RbSrMgBr5 [C2/c] | r2SCAN+rVV10 | hole mass (at 7° from [101]) 8.1 m_e | hole mass (along b) 12 m_e | hole mass (at 12° from [10−1]) 17 m_e